compound, symmetry, functional, remark, energy of formation [eV per atom]
Zr2NbC3, #139, MS0, -, -0.76
In4BrCl3, Cm, HSE06, -, -0.84
Sr4HfPbO8, P2/m, HSE06, -, -2.63
Ba2GaNbO6, Fm-3m, r²SCAN, -, -2.94
SnPb3Cl8, #8, SevenNet-l3i5 (machine-learned potential), -, -1.16
Sr2AuAs, #225, PET-MAD-S 1.6 (machine-learned potential), -, -1.09
SbOBr, #129, HSE06+D3(BJ), -, -1.15
La2PdCu, #123, GAM, -, -0.32
Ba4PI2Br3, Cm, PET-OMat-S (machine-learned potential), -, -1.92
LuTaO4, #119, SCAN+rVV10, -, -3.48
Al4PAs2Sb, #82, PBEsol, -, -0.37
Au2SiS3, #36, LAK, doubtful: it includes the strain energy of another functional's geometry, -0.48
Ba2ZrTiSe6, #225, r²SCAN, -, -1.77
LiBiOSe, #129, r²SCAN+D3(BJ), -, -1.22
CrMnAl, I4mm, LAK, -, 0.26
Y3PdAg2, #123, LDA, doubtful: it includes the strain energy of another functional's geometry, -0.51